We ran PBE0-D3(BJ) on the gas-phase reaction ZnMe(NMe2) → ZnHMe + MeN=CH2 (remark: not checked against measurements) and found that its reaction enthalpy at 298 K is 112.0 kJ/mol and its ΔS of reaction at T = 298 K and p = 1 bar is 141 J/(mol K). We ran r²SCAN on HSE06 geometries on a nickel-on-hafnium substitution in monoclinic hafnium oxide (charge 0, spin 1, about C1 symmetry, nucleus: O with 1 Ni at 2.08 Å and 3 Hf at 2.09 to 2.20 Å, 2.08 Å from the atom with the most spin) (remark: the ground state is unsure; in a test radical the isotropic part was over 25% off the all-electron value) and found that its ¹⁷O isotropic hyperfine coupling constant is -29.4 MHz and its A_dip(¹⁷O) (A∥ = A_iso + 2A_dip) is -7.02 MHz. We ran r²SCAN on a Zn atom (neighbours O at 1.92, 1.95 and 2.01 Å; H at 1.79 Å; nearest metal Zn at 2.80 Å; 1.79 Å from the defect) at an O vacancy holding one H (charge +1; as H on metal; the missing O was bonded to 1 In, 1 Ga and 1 Zn; nearest metals Zn at 1.8 Å, In at 2.0 Å, Ga at 2.8 Å, Zn at 3.0 Å and Zn at 3.3 Å) in low-density amorphous InGaZnO4 (5.24 g/cm³) (remark: such values missed their lab check; a learned potential made the glass; the structure isn't a minimum in HSE06) and found that its zinc-67 quadrupolar coupling C_Q is 17.1 MHz and its electric-field-gradient (EFG) asymmetry η is 0.57. When a single NO molecule on a pristine freestanding hexagonal SiO2 bilayer (in its well within the opening) is calculated with r²SCAN+rVV10, the vertical distance from the center of mass (COM) to the sheet's midplane is 0.10 Å, the acute angle between the line from the molecule's N to its O and the sheet's normal is 0 degrees, the Bader charge of the molecule is -0.04 e, the shortest distance from the molecule's O to the sheet's O is 3.02 Å, the shortest contact distance d_min from N in the molecule to Si in the sheet is 3.23 Å and the N-O bond length in the molecule is 1.160 Å. We ran r²SCAN+rVV10 on one HF molecule in hydrogenated amorphous silicon nitride (SiN:H) with 20% H (modelled as Si44N62H26) (at one cell's bottleneck, in a ring of 7 Si and 7 N atoms, centred 0.88 Å from the nearest atom of the undisturbed glass, closest contact H to H 1.09 Å, at the transition state) (remark: the glass is a bond-switching model; for the intact gas, which may also react with the glass) and found that its maximum guest harmonic frequency in the frozen-host approximation is 2400 cm^-1, its 2nd largest harmonic wavenumber of the guest species with the host immobilized is 1030 cm^-1, its 3rd highest harmonic frequency of the guest (host atoms fixed) is 720 cm^-1, its harmonic vibrational frequency of the guest's 4th highest mode with the glass atoms frozen is 420 cm^-1 and its harmonic vibrational frequency of the guest's 5th highest mode with the glass atoms frozen is 250 cm^-1. We ran r²SCAN on germanium hopping between interstitial positions in 4H-silicon carbide (path: the lowest for long-range travel within one plane, charge +2) (remark: a rival form or path lies close; not checked against measurements) and found that its migration volume (positive if pressure raises the barrier) is 1.8 Å³, its biaxial strain sensitivity of the activation energy for migration, (001) plane, tension positive is -95 meV/%, its lowest (signed) strain coefficient of the migration energy among orientations, under uniaxial tension along [100] is -80 meV/% and its largest (most positive) strain coefficient of the migration energy among orientations, under uniaxial tension along [100] is 25 meV/%. We ran rev-vdW-DF2 on the reaction CH2* → CH* + H* on Si-terminated NiSi2(111) and found that its carbon-hydrogen distance in the activated complex (bond being broken) is 1.63 Å, its magnitude of the imaginary frequency at the transition state in the rigid-slab approximation is 795 cm^-1, its net Bader charge on the adsorbate in the activated complex is -1.57 e and its ZPVE correction to the forward barrier height is -0.18 eV. We ran r²SCAN on an O atom (bonded to 4 In; 3.11 Å from the defect) at interstitial H (charge -1; as a hydroxyl; nearest metals In at 2.7 Å, In at 2.7 Å, In at 2.8 Å, In at 3.0 Å and In at 3.1 Å) in In2O3 (amorphous) (remark: such values missed their lab check; a learned potential made the glass; it may ionize in a larger cell; metals trap two of the electrons, and in HSE06 such forms are almost never as stable as charge +1) and found that its ¹⁷O QCC (C_Q) is -2.09 MHz and its electric-field-gradient (EFG) asymmetry η is 0.41. When one Cl atom on free-standing graphene with a six-atom hole (one ring) whose 6 rim atoms are replaced by N is calculated with r²SCAN+rVV10 (remark: r2SCAN+rVV10 missed the one such barrier measured), the energy barrier for passing through the sheet from the landing site is 0.61 eV, the energy at the translocation transition state referenced to the gas-phase atom is 0.03 eV and the energy relative to ½ Cl2 (at the transition state for passing through) is 1.32 eV. When Cl⁺ fragment ion production via e⁻ + IrF3Cl → IrF3 + Cl⁺ + 2e⁻ in the gas phase is calculated with r²SCAN-D4//ωB97X-D3(BJ) (remark: not checked against measurements), the thermochemical reaction threshold ΔE(0 K) is 16.38 eV. We ran LAK on Al_Hf in a stack of (010)-oriented m-HfO2 between (111)-oriented Pt electrodes (interface #1, 3.1 Å from the electrode's outermost atomic layer, in the monoclinic phase of HfO2, CN = 7 (O), 9.4×10¹³/cm²) (remark: one site in one model; the defect moves or rebonds away from this site; run without spin; only its sign was checked against measurements) and found that its shift in electron barrier height (positive if the EWF increases) is 0.11 eV. When a niobium-on-gallium substitution in monoclinic gallium oxide (4i Wyckoff site, 6 O neighbours, mean distance 2.00 Å, most favourable growth conditions, Δμ_Nb = -1.77 eV and Δμ_Ga = -0.17 eV relative to the elemental phases) is calculated with r²SCAN with HSE06 band edges (remark: a lower state may be missing; not checked against measurements), the defect formation energy at the valence band maximum (q = +2) is -5.58 eV, the defect formation energy at the valence band maximum (q = +1) is -2.44 eV and the defect formation energy at mid-gap is -1.38 eV.